Computed values

| Compound | Space group | Case | Functional | Result |
|---|---|---|---|---|
| Rb2MnPdF6 | P4/mmm | - | r2SCAN+U | E_f -2.60 eV/atom |
| LiVO2 | P3m1 | - | r2SCAN+U | net magnetic moment μ 0.00 Bohr magnetons per atom |
| trigonal Cu11O6 | P-3m1 | - | DFT-r2SCAN | E_f -0.48 eV/atom |
| VCrRh6 | P4/mmm | - | DFT-r2SCAN | theoretical bandgap energy 0.00 eV |
| hexagonal Al3Ni2CoTh3 | P-62m | - | DFT-r2SCAN | ρ_calc 9.17 g/cm^3; E_hull (compound itself excluded from the hull) 6 meV atom⁻¹; cohesive energy (E_coh) 5.27 eV/atom; D(EF) 0.74 per eV per atom |
| hexagonal CoCsBr3 | P63/mmc | double counting: following, kelvin: 600 | PBEsol+DMFT at 600 K | relative spectral weight of the magnetic ions at the poorer edge of that gap 75 % |
| hexagonal Ba2RaCl6 | P-62m | - | r2SCAN0 | volume per atom 30.2 Å³/atom |
| trigonal ScNaTeSe | P3m1 | - | r2SCAN+rVV10 | ρ_calc 4.45 g/cm^3; E_hull (compound itself excluded from the hull) 27 meV atom⁻¹; cohesive energy (E_coh) 4.24 eV/atom |